1. Hf2ZrSe4Te2 [C2/m]: vdW-DF-cx (remark: doubtful: it includes the strain energy of another functional's geometry) formation energy -1.21 eV/atom
2. ordered Sn0.75Si0.25S0.25Se1.75 [P1]: PET-MAD-S 1.6 (machine-learned potential) formation energy -0.43 eV/atom
3. Lu3TaO7 [C2221]: DFT (r2SCAN) (remark: doubtful: it includes the strain energy of another functional's geometry) formation energy -3.70 eV/atom
4. WMo2S6 [Cm]: PBE+D3(BJ) formation energy -1.00 eV/atom